Computed values

[DFT-LDA] trigonal rubidium hexafluorohafnate (Rb2HfF6) in P-3m1, trigonal, Ca_Rb, site fraction 1/6 (remark: doubtful): net spin magnetization integrated over the cell = 0.001 Bohr magnetons, highest spin magnetic moment among all atomic sites = 0.000 Bohr magnetons
[DFT (PBEsol)] Sc4C3 in I-43d, Pb substituting for Sc, 1 in 16 (remark: doubtful: the moment doesn't fit the electron count, so bands are partly filled on this k-mesh): net spin magnetization integrated over the cell = 0.680 Bohr magnetons, highest spin magnetic moment among all atomic sites = 0.043 Bohr magnetons